First-principles data

According to r2SCAN+rVV10, the reaction Hf(NMe2)4 → Hf(NMe2)3* + NMe2* (Hf(NMe2)4 = tetrakis(dimethylamido)hafnium) at a full inhibitor layer of benzenethiol (bound by PhSH → C6H5* + S* + ½ H2; 2.0 per nm²) on clean (110) facet of W (1.48 nm² of surface per supercell) (remark: the inhibitors move aside, over an unknown barrier) has a Bader charge of the reacting W atom at the transition state of 0.12 e, a Bader charge of the reacting Hf atom at the transition state of 2.39 e and a Bader charge of the reacting N atom at the transition state of -1.21 e.